Relaxed structures from a DFT study of Mg on Al's site in Al2O3 (R-3c)

They can include metastable forms, forms that only their symmetry keeps from distorting, and reference structures, such as a clean host or a free molecule. Many lattices were held, and may come from another functional. Learned potentials proposed many of the starting structures, and made any amorphous part.

A supercell with the defect (31 Al, 1 Mg and 48 O atoms, charge -1), relaxed in r2SCAN:
80
Lattice="4.7596 8.2438 0 9.5191 0 0 4.7596 -2.7479 -8.6642" pbc="T T T"
Al 9.519 0 -8.419
Al 14.289 -0.001 -8.429
Al 11.893 4.114 -8.429
Al 16.654 4.131 -8.429
O 5.684 -1.377 -7.578
O 10.443 -1.371 -7.578
O 7.87 -0.115 -7.577
O 12.643 -0.111 -7.604
O 10.244 1.487 -7.577
O 15.012 1.49 -7.581
O 12.821 2.742 -7.582
O 8.052 2.761 -7.605
O 10.244 4.009 -7.577
O 15.002 4.013 -7.581
O 12.62 5.595 -7.605
O 17.388 5.613 -7.577
Al 7.146 1.39 -6.729
Al 11.909 1.361 -6.729
Al 9.519 5.496 -6.735
Al 14.262 5.493 -6.729
Al 7.141 -1.384 -6.254
Al 11.907 -1.369 -6.255
Al 14.279 2.748 -6.253
Al 9.511 2.752 -6.254
O 8.75 -1.592 -5.449
O 4.046 -1.487 -5.416
O 6.411 0.106 -5.414
O 11.282 0.128 -5.449
O 13.386 1.387 -5.41
O 8.527 1.463 -5.448
O 11.167 2.638 -5.414
O 6.386 2.653 -5.41
O 8.784 4.246 -5.416
O 13.548 4.202 -5.41
O 10.971 5.484 -5.415
O 15.742 5.498 -5.413
Al 4.763 0.008 -4.57
Mg 9.519 0 -4.636
Al 7.131 4.121 -4.57
Al 11.905 4.115 -4.57
Al 7.163 1.367 -4.093
Al 11.881 1.357 -4.092
Al 9.519 5.496 -4.092
Al 14.273 5.52 -4.092
O 3.309 -0.003 -3.242
O 8.015 0.015 -3.194
O 5.491 1.263 -3.245
O 10.284 1.295 -3.193
O 7.866 2.87 -3.241
O 12.626 2.858 -3.245
O 5.679 4.124 -3.245
O 10.44 4.125 -3.245
O 7.871 5.383 -3.244
O 12.621 5.379 -3.241
O 15.017 6.935 -3.194
O 10.245 6.98 -3.245
Al 4.76 2.748 -2.412
Al 9.526 2.744 -2.402
Al 7.132 6.866 -2.402
Al 11.899 6.878 -2.402
Al 9.519 0 -1.981
Al 4.757 0 -1.926
Al 7.141 4.12 -1.926
Al 11.9 4.124 -1.926
O 1.65 -0.12 -1.078
O 6.394 -0.112 -1.06
O 4.031 1.487 -1.083
O 8.798 1.488 -1.078
O 6.217 2.747 -1.082
O 10.987 2.763 -1.06
O 4.033 4.009 -1.082
O 8.797 4.013 -1.085
O 6.418 5.592 -1.06
O 11.165 5.611 -1.085
O 8.598 6.863 -1.084
O 13.352 6.875 -1.078
Al 2.379 1.365 -0.24
Al 7.148 1.378 -0.24
Al 4.752 5.502 -0.24
Al 9.519 5.496 -0.235

A supercell with the defect (31 Al, 1 Mg and 48 O atoms, charge -1), relaxed in HSE06:
80
Lattice="4.7596 8.2438 0 9.5191 0 0 4.7596 -2.7479 -8.6642" pbc="T T T"
Al 9.519 0 -8.417
Al 14.289 -0.001 -8.428
Al 11.893 4.113 -8.428
Al 16.654 4.132 -8.428
O 5.684 -1.377 -7.578
O 10.443 -1.37 -7.577
O 7.87 -0.115 -7.576
O 12.644 -0.111 -7.605
O 10.243 1.487 -7.577
O 15.012 1.49 -7.581
O 12.821 2.742 -7.582
O 8.052 2.763 -7.605
O 10.244 4.009 -7.577
O 15.002 4.013 -7.581
O 12.619 5.594 -7.605
O 17.388 5.613 -7.577
Al 7.146 1.39 -6.73
Al 11.91 1.36 -6.729
Al 9.519 5.496 -6.736
Al 14.261 5.493 -6.73
Al 7.14 -1.384 -6.254
Al 11.908 -1.369 -6.254
Al 14.279 2.748 -6.252
Al 9.511 2.753 -6.254
O 11.284 0.129 -5.45
O 8.75 -1.594 -5.45
O 4.046 -1.487 -5.415
O 6.411 0.107 -5.413
O 13.386 1.387 -5.409
O 8.525 1.464 -5.45
O 11.167 2.638 -5.413
O 6.385 2.653 -5.41
O 8.784 4.246 -5.416
O 13.548 4.202 -5.41
O 10.97 5.484 -5.415
O 15.742 5.499 -5.413
Al 4.763 0.009 -4.571
Mg 9.519 0 -4.639
Al 7.13 4.121 -4.571
Al 11.905 4.115 -4.572
Al 7.162 1.368 -4.091
Al 11.882 1.358 -4.091
Al 9.519 5.496 -4.091
Al 14.274 5.518 -4.091
O 3.31 -0.003 -3.242
O 8.014 0.015 -3.194
O 5.491 1.263 -3.244
O 10.284 1.295 -3.193
O 7.866 2.87 -3.241
O 12.626 2.858 -3.245
O 5.679 4.124 -3.245
O 10.44 4.125 -3.245
O 7.871 5.383 -3.244
O 12.621 5.379 -3.241
O 15.017 6.935 -3.193
O 10.244 6.981 -3.245
Al 4.76 2.748 -2.413
Al 9.527 2.744 -2.403
Al 7.132 6.866 -2.403
Al 11.899 6.879 -2.403
Al 9.519 0 -1.981
Al 4.757 -0.001 -1.925
Al 7.141 4.12 -1.925
Al 11.9 4.124 -1.925
O 1.65 -0.121 -1.078
O 6.395 -0.112 -1.06
O 4.031 1.487 -1.082
O 8.798 1.488 -1.079
O 6.217 2.747 -1.082
O 10.987 2.762 -1.06
O 4.033 4.009 -1.082
O 8.797 4.012 -1.085
O 6.418 5.592 -1.06
O 11.165 5.611 -1.085
O 8.598 6.863 -1.085
O 13.352 6.876 -1.078
Al 2.379 1.364 -0.241
Al 7.149 1.378 -0.241
Al 4.752 5.502 -0.241
Al 9.519 5.496 -0.236

A supercell with the defect (31 Al, 1 Mg and 48 O atoms, charge -1), relaxed in PBEsol:
80
Lattice="4.7596 8.2438 0 9.5191 0 0 4.7596 -2.7479 -8.6642" pbc="T T T"
Al 9.519 0 -8.417
Al 14.289 -0.001 -8.427
Al 11.893 4.114 -8.427
Al 16.654 4.131 -8.427
O 5.685 -1.377 -7.578
O 10.443 -1.371 -7.577
O 7.869 -0.116 -7.577
O 12.642 -0.112 -7.604
O 10.243 1.489 -7.577
O 15.01 1.491 -7.581
O 12.822 2.742 -7.582
O 8.054 2.761 -7.605
O 10.243 4.008 -7.577
O 15.002 4.012 -7.581
O 12.619 5.597 -7.604
O 17.387 5.614 -7.577
Al 7.145 1.39 -6.731
Al 11.909 1.361 -6.731
Al 9.519 5.496 -6.737
Al 14.262 5.493 -6.731
Al 7.14 -1.383 -6.253
Al 11.907 -1.369 -6.252
Al 14.279 2.748 -6.252
Al 9.512 2.752 -6.253
O 8.751 -1.592 -5.447
O 4.046 -1.488 -5.416
O 6.411 0.108 -5.415
O 11.281 0.129 -5.447
O 13.383 1.388 -5.409
O 8.527 1.462 -5.447
O 11.168 2.637 -5.414
O 6.386 2.651 -5.409
O 8.785 4.247 -5.416
O 13.549 4.204 -5.41
O 10.97 5.484 -5.415
O 15.741 5.498 -5.414
Al 4.763 0.008 -4.572
Mg 9.519 0 -4.639
Al 7.131 4.12 -4.572
Al 11.905 4.116 -4.572
Al 7.162 1.368 -4.091
Al 11.882 1.358 -4.09
Al 9.519 5.496 -4.091
Al 14.274 5.518 -4.091
O 3.311 -0.003 -3.242
O 8.017 0.016 -3.195
O 5.491 1.262 -3.245
O 10.284 1.293 -3.194
O 7.865 2.871 -3.241
O 12.625 2.859 -3.245
O 5.68 4.124 -3.245
O 10.441 4.125 -3.246
O 7.871 5.382 -3.245
O 12.62 5.378 -3.241
O 15.015 6.937 -3.194
O 10.244 6.982 -3.245
Al 4.759 2.748 -2.414
Al 9.526 2.744 -2.405
Al 7.132 6.866 -2.404
Al 11.899 6.878 -2.405
Al 9.519 0 -1.979
Al 4.757 0 -1.924
Al 7.141 4.12 -1.924
Al 11.9 4.124 -1.924
O 1.65 -0.122 -1.078
O 6.395 -0.113 -1.06
O 4.031 1.488 -1.083
O 8.799 1.488 -1.078
O 6.216 2.747 -1.082
O 10.986 2.763 -1.059
O 4.034 4.007 -1.082
O 8.798 4.011 -1.085
O 6.42 5.593 -1.06
O 11.165 5.612 -1.086
O 8.597 6.863 -1.084
O 13.351 6.877 -1.077
Al 2.378 1.365 -0.243
Al 7.148 1.377 -0.242
Al 4.752 5.502 -0.242
Al 9.519 5.496 -0.237

A supercell with the defect (31 Al, 1 Mg and 48 O atoms, charge -1), relaxed in RPBE:
80
Lattice="4.7596 8.2438 0 9.5191 0 0 4.7596 -2.7479 -8.6642" pbc="T T T"
Al 9.519 0 -8.416
Al 14.289 -0.001 -8.427
Al 11.893 4.113 -8.427
Al 16.654 4.132 -8.427
O 5.681 -1.377 -7.578
O 10.439 -1.371 -7.576
O 7.871 -0.112 -7.576
O 12.645 -0.108 -7.604
O 10.245 1.484 -7.576
O 15.013 1.487 -7.581
O 12.818 2.742 -7.581
O 8.05 2.761 -7.605
O 10.245 4.012 -7.577
O 15.004 4.016 -7.581
O 12.621 5.593 -7.604
O 17.389 5.61 -7.577
Al 7.146 1.39 -6.731
Al 11.909 1.36 -6.73
Al 9.519 5.496 -6.737
Al 14.262 5.494 -6.731
Al 7.14 -1.383 -6.253
Al 11.907 -1.37 -6.252
Al 14.279 2.748 -6.252
Al 9.512 2.752 -6.253
O 8.749 -1.588 -5.446
O 4.045 -1.485 -5.416
O 6.409 0.104 -5.414
O 11.279 0.125 -5.446
O 13.388 1.387 -5.409
O 8.531 1.462 -5.446
O 11.166 2.64 -5.414
O 6.385 2.654 -5.409
O 8.782 4.243 -5.416
O 13.547 4.2 -5.409
O 10.974 5.484 -5.416
O 15.745 5.498 -5.413
Al 4.763 0.008 -4.572
Mg 9.519 0 -4.639
Al 7.131 4.121 -4.572
Al 11.905 4.115 -4.572
Al 7.162 1.368 -4.091
Al 11.882 1.358 -4.09
Al 9.519 5.496 -4.091
Al 14.273 5.518 -4.091
O 3.307 -0.003 -3.241
O 8.014 0.015 -3.196
O 5.493 1.266 -3.244
O 10.285 1.296 -3.196
O 7.868 2.867 -3.241
O 12.627 2.855 -3.245
O 5.676 4.125 -3.245
O 10.437 4.125 -3.246
O 7.873 5.386 -3.245
O 12.622 5.381 -3.241
O 15.018 6.934 -3.196
O 10.246 6.978 -3.245
Al 4.76 2.748 -2.414
Al 9.526 2.744 -2.405
Al 7.132 6.866 -2.405
Al 11.899 6.878 -2.405
Al 9.519 0 -1.98
Al 4.757 0 -1.924
Al 7.141 4.12 -1.924
Al 11.9 4.124 -1.924
O 1.647 -0.118 -1.078
O 6.393 -0.109 -1.06
O 4.029 1.485 -1.082
O 8.798 1.484 -1.078
O 6.22 2.747 -1.081
O 10.99 2.763 -1.06
O 4.032 4.011 -1.082
O 8.796 4.015 -1.085
O 6.417 5.589 -1.06
O 11.163 5.608 -1.086
O 8.601 6.863 -1.085
O 13.355 6.877 -1.078
Al 2.379 1.365 -0.242
Al 7.148 1.378 -0.242
Al 4.752 5.502 -0.242
Al 9.519 5.496 -0.237
